With DFT (r2SCAN), we obtain for an O atom (bonded to 1 In and 2 Ga; 3.76 Å from the defect) at an O vacancy (charge +2; the missing O was bonded to 2 In and 2 Zn; nearest metals Zn at 2.0 Å, In at 2.2 Å, In at 2.5 Å, Zn at 2.6 Å and Ga at 3.1 Å) in InGaZnO$_{4}$ in the amorphous state (remark: such values missed their lab check; a learned potential made the glass; includes a lasting rearrangement of the glass) a C_Q (e²qQ/h) of ¹⁷O of 5.00 MHz and a quadrupole asymmetry parameter η of 0.76.